Calculated properties

TPSS run on Ti2ZrVGe2 [P-4m2, no. 115] (remark: doubtful: it includes the strain energy of another functional's geometry) finished: ΔE_f = -0.5 eV/atom
HSE06 run on AgHg2ScSe3S [Cm, no. 8] finished: ΔE_f = -0.7 eV/atom
BEEF-vdW run on GeSi10C [P3m1, no. 156] finished: ΔE_f = 0.2 eV/atom
PBEsol run on Ti3TaC [Pm-3m] finished: ΔE_f = -0.3 eV/atom
HSE06 run on RuNiGe [P4/nmm, no. 129] finished: ΔE_f = -0.3 eV/atom
PBEsol run on Pb2Te5 [C2/m, no. 12] finished: ΔE_f = -0.1 eV/atom
r²SCAN+SOC run on In4NPAs2 [P3m1, no. 156] finished: ΔE_f = -0.1 eV/atom
PBEsol run on Li4CuBr5 [R3m, no. 160] finished: ΔE_f = -1.4 eV/atom
MACE-MPA-0 (machine-learned potential) run on K2BaMnBr6 [P-3m1, no. 164] finished: ΔE_f = -1.7 eV/atom
r2SCAN run on In5ScN6 [P31m, no. 157] (remark: doubtful: two programs disagree under PBEsol) finished: ΔE_f = -0.4 eV/atom
PBEsol run on GaAlSe3 [Cc, no. 9] finished: ΔE_f = -0.7 eV/atom
AM05 run on Cr2InB2 [Cmmm, no. 65] (remark: doubtful: it includes the strain energy of another functional's geometry) finished: ΔE_f = -0.2 eV/atom
HSE06 run on CaLa2In [P4/mmm] (remark: doubtful: it includes the strain energy of another functional's geometry) finished: ΔE_f = -0.2 eV/atom
r²SCAN+rVV10 run on YScGe2O7 [C2] finished: ΔE_f = -2.9 eV/atom
HSE06 run on Ca2ZnO3 [Pnma, no. 62] finished: ΔE_f = -2.4 eV/atom
PET-MAD-S 1.6 (machine-learned potential) run on Sr3AsBr3 [Pm-3m, no. 221] finished: ΔE_f = -2.2 eV/atom